{"formula": "Pm-3m LaAlO3(110)/R-3 TiNb3O6(10-11) interface", "xc": "r2SCAN+rVV10", "separation work [J m⁻²]": 1.83, "d_min (film–substrate) [Å]": 1.88, "interface dipole potential step ΔV [eV]": -0.727}
{"formula": "Fm-3m BaTe(100) on Fd-3m Si(100)", "xc": "r2SCAN+rVV10 with HSE06 band edges", "barrier height for holes going from BaTe to Si [eV]": -0.841, "barrier height for electrons going from Si to BaTe [eV]": 0.0873}
{"formula": "C2/m BaBiO3(10-1) on Fm-3m GeTe(110)", "xc": "r2SCAN+rVV10 with HSE06 band edges", "barrier height for holes going from BaBiO3 to GeTe [eV]": -0.646, "barrier height for electrons going from GeTe to BaBiO3 [eV]": -0.339}
{"formula": "R-3m LiCoO2(0001)/Aea2 Si2CN4(100) interface", "xc": "r2SCAN+rVV10", "separation work [J m⁻²]": 0.584, "d_min (film–substrate) [Å]": 1.93, "interface dipole potential step ΔV [eV]": -2.02}